First-principles data

With PBEsol, we obtain for cubic CsCdCl3 [Pm-3m] (remark: without LO-TO splitting) a highest phonon wavenumber at q = 0 (without LO–TO splitting) of 234 cm⁻¹. With vdW-DF-cx, we obtain for WSSe [Cm] (+1.5% uniaxial strain along [010]) a V/N of 19 Å^3/atom.